Fe2Co5Sn [Pbam], (041) surface | r2SCAN | E_vac − E_F 4.7 eV
AgVOF4 [P2_1/c, #14], (011) surface | the study of adsorption in HSE06+D4 (starting from r²SCAN's structures) | CO adsorption energy (HSE06+D4) -0.76 eV